| Compound | Symmetry | Case | Theory | Remark | Result |
|---|---|---|---|---|---|
| La2CuZnAl6 | P4mm | - | WC | doubtful | density of states within about 0.2 eV of the Fermi level 0.249 states/eV per atom |
| InCoPt2 | P4/mmm, no. 123 | lattice fixed to that of Pt2AuIn | r²SCAN | - | density of states within about 0.2 eV of the Fermi level 0.511 states/eV per atom; mean Fermi velocity 3.925 10⁵ m/s; spin polarisation near the Fermi level -45.59 %; largest spin moment on one atom 2.112 μB |
| Cu2ZnSnSe3Te | Cm | +1.2% biaxial strain in the (001) plane | r²SCAN | - | density of states within about 0.2 eV of the Fermi level 0.046 states/eV per atom; energy relative to the unstrained cell 1.518 meV/atom; mean in-plane stress, positive in tension 0.816 GPa |
| Zr3ZnAl2 | P4/mmm | - | r2SCAN+rVV10+SOC | - | density of states within about 0.2 eV of the Fermi level 0.817 states/eV per atom |